First-principles data

crystal	space group	theory	lightness (L*)	redness (a*)	b*	C* (CIELAB color)
Ba3PtAs4	Immm	r2SCAN+rVV10	66	-1	-2	2
V3Ag	Cmmm	r2SCAN	80	0.00	3	3
Nb6WAl	Amm2	r2SCAN	83	0.00	7	7
V2Al3	P4/m	r2SCAN	75	2	3	3
CaIr3P2	C2/m	r2SCAN	74	0.00	0.00	0.00
BaPdIn4	Pmma	r2SCAN	85	-1	0.00	1
BaMg2Au2Ga2	R-3m	r2SCAN	76	3	6	7
RuRhGaGe	F-43m	r2SCAN	77	-1	-4	4
LaAgSn	P63/mmc	r2SCAN	73	-1	4	4
VRhGa	P6_3/mmc	r2SCAN	82	1	3	3
Y2PdIn	P4/mmm	r2SCAN	71	1	7	7
Sc4Ru2PtSn	R-3m	r2SCAN	69	1	-1	1
Sr2Ca6Pt	Fm-3m	r2SCAN	86	-3	9	9
W3IrB3	Cmcm	r2SCAN	82	-1	5	6
Sr2Pt2Sn	C2/c	r2SCAN	77	0.00	5	5
Y2CBi	P63/mmc	r2SCAN	77	-1	4	4
MnNi4Zn3	R-3m	r2SCAN	79	-1	8	8
Ba2MgPtO6	Fm-3m	r2SCAN	35	22	3	22
Pt3AuZn8	I4/mmm	r2SCAN	90	1	6	6
NbV2Sn	P4/mmm	r2SCAN	80	1	3	3
Sr8In	I4/mmm	r2SCAN	82	0.00	8	8
Ir2AuBe3	P4/mmm	r2SCAN	72	7	-3	8
FeNi2Zn	Cmmm	r2SCAN	80	-2	-4	4
BaAg4Sb2	P4_2/mnm	r2SCAN	76	1	2	3
Cu2TiSn	P6_3/mmc	r2SCAN	78	2	0.00	2
EuIrAl4Si2	P4/mmm	r2SCAN	75	-1	1	1
YPdCuZn	R3m	r2SCAN	80	6	13	14
Pt5GeAs	P4/mmm	r2SCAN	84	-2	1	2
NaZrS2	R-3m	r2SCAN	42	1	-25	25
NiSiSb	P2_1/c	r2SCAN	82	1	-2	2
HfZr3C2S2	P3m1	r2SCAN	73	2	7	7
Ag6Se2F	C2/m	r2SCAN	67	2	-2	3